Calculated properties

Q: What does r2SCAN give for monoclinic KNpN₂ in C2/m?
A: The energy of formation is -1.13 eV per atom.

Task: estimate the r2SCAN result for orthorhombic Mg₂Pd₂Au in Cmc2₁.
Answer: absorption of a small sphere in water (400 to 700 nm) 24 μm²/μm³ and absorption of a small sphere in water (700 to 1350 nm) 3.8 μm²/μm³

Task: estimate the r2SCAN result for tetragonal Hf₄Mn₃Ru in P4/mmm.
Answer: unscreened plasma energy of free electrons 3.46 eV, least unscreened plasma energy over polarisations 2.72 eV, lowest plasmon 15.51 eV, sunlight absorbed by an opaque piece 46 %, daylight through a 10 nm film 23 % and width of hyperbolic range 0.00 eV

Q: What does r2SCAN give for orthorhombic AcOsH₅ in Cmcm?
A: The electrons per atom (filled shells, H 1s) is 1.1 and the band centre from the valence band top (filled shells, H 1s) is -4.08 eV.

Task: estimate the r2SCAN+U result for orthorhombic MnPt₃O₆ in Cmmm.
Answer: nearest neighbours (Pt–O) 1.98 Å and nearest neighbours (Mn–O) 2.22 Å

Q: What does r2SCAN+rVV10 give for triclinic C₁₇H₁₉IrOS in P1̄?
A: The electrons per atom (filled shells, Ir 5d) is 7.5, the band centre from the valence band top (filled shells, Ir 5d) is -2.42 eV, the electrons per atom (filled shells, H 1s) is 0.7, the band centre from the valence band top (filled shells, H 1s) is -5.96 eV, the electrons per atom (filled shells, C 2p) is 2.9 and the band centre from the valence band top (filled shells, C 2p) is -5.59 eV.

Q: What does r2SCAN give for tetragonal Zr₄AgIn₃ in I4/mmm?
A: The colour CIELAB (L*) is 73, the colour CIELAB (a*) is 1, the colour CIELAB (b*) is -1 and the colour CIELAB (C*) is 1.

Q: What does r2SCAN give for monoclinic LaInO₃ in P2₁/m?
A: The electrons per atom (filled shells, In 5p) is 0.7, the band centre from the valence band top (filled shells, In 5p) is -2.47 eV, the electrons per atom (filled shells, O 2p) is 4.9 and the band centre from the valence band top (filled shells, O 2p) is -1.47 eV.

Q: What does r2SCAN+rVV10 give for monoclinic CrSnTe₃ in P2₁/m?
A: The electrons per atom (filled shells, Cr 3d) is 4.8, the band centre from the Fermi level (filled shells, Cr 3d) is -2.02 eV, the electrons per atom (filled shells, Sn 5s) is 1.7, the band centre from the Fermi level (filled shells, Sn 5s) is -6.62 eV, the electrons per atom (filled shells, Sn 5p) is 2.2 and the electrons per atom (filled shells, Te 5s) is 1.8.

Task: estimate the r2SCAN+rVV10 shifted to the HSE06 gap result for tetragonal Na₂GaAlTe₄ in I4̄.
Answer: refractive index at long wavelengths 2.45, electronic permittivity 6.02, refractive index at 589 nm 2.68, birefringence at long wavelengths 0.092, birefringence at 589 nm 0.074 and onset of direct absorption at 1 per μm 2.86 eV

Task: estimate the r2SCAN result for Sr2Rh9B6 in P6/mmm.
Answer: reflectance (450 nm) 40 %, reflectance (550 nm) 49 %, reflectance (633 nm) 53 % and reflectance (650 nm) 54 %

Task: estimate the r2SCAN+U result for orthorhombic LiCuFeO₄ in Imma.
Answer: net moment 0.00 μB per atom

Q: What does r2SCAN give for CsS2O4 in P21/c?
A: The elastic constant (C11) is 28.7 GPa, the elastic constant (C12) is 8.8 GPa, the elastic constant (C13) is 9.5 GPa, the elastic constant (C22) is 20.9 GPa, the elastic constant (C23) is 5.4 GPa and the elastic constant (C33) is 26.2 GPa.

Q: What does r2SCAN give for orthorhombic Sc₅ZrNi₆ in Cmmm?
A: The plasma frequency is 5.43 eV, the rms Fermi velocity is 5.08 ×10⁵ m/s, the resistivity times mean free path is 8.75 ×10⁻¹⁶ Ω m², the lowest plasma frequency is 5.26 eV, the highest plasma frequency is 5.60 eV and the resistivity times mean free path along best axis is 8.23 ×10⁻¹⁶ Ω m².

Q: What does r2SCAN give for Ti5Ir4Pd in P4/mmm?
A: The volume is 15.0 Å³ per atom.

Task: estimate the r2SCAN result for rhombohedral Mg₂InNbO₆ in R3.
Answer: elastic constant (C11) 293 GPa, elastic constant (C12) 126 GPa, elastic constant (C13) 96.5 GPa, elastic constant (C33) 263 GPa, elastic constant (C44) 77.6 GPa and elastic constant (C14) 10.4 GPa